{"compound": "LaAsO3", "space_group": "P21/c", "method": "r2SCAN", "electron Frohlich coupling": 3.63, "electron polaron binding [meV]": 208, "hole Frohlich coupling": 5.18, "hole polaron binding [meV]": 310, "mean longitudinal polar phonon [meV]": 54}
{"compound": "Na5GdMo4O16", "space_group": "I41/a", "system": "at T = 300 K", "method": "r2SCAN", "frequency below which heat is carried (50%) [cm-1]": 37, "frequency below which heat is carried (90%) [cm-1]": 126}
{"compound": "AgInZrS4", "space_group": "Imma", "method": "HSE06 + spin-orbit coupling", "undoped Seebeck coefficient (900 K) [μV/K]": -292}
{"compound": "MgZnGe2O6", "space_group": "C2/c", "system": "at 600 K", "method": "r2SCAN", "lattice thermal conductivity within one 100 nm grain (a) [W/(m K)]": 2.2, "lattice thermal conductivity within one 100 nm grain (b) [W/(m K)]": 1.8, "lattice thermal conductivity within one 100 nm grain (c) [W/(m K)]": 3.0}